DD-RSH-CAM gives vanadium substituting for Si in ordered Ge0.25Si0.75 (space group P-4m2) (ordered alloy, Wyckoff position 2g with 2 Si and 2 Ge neighbors at an average distance of 2.38 Å) a shortest V–Si separation, defect charge 0 of 2.48 angstrom, a distance of the V atom from the lattice site, charge 0 of 0.09 angstrom, a shortest V–Si separation, defect charge -1 of 2.47 angstrom and a distance of the V atom from the lattice site, charge -1 of 0.02 angstrom.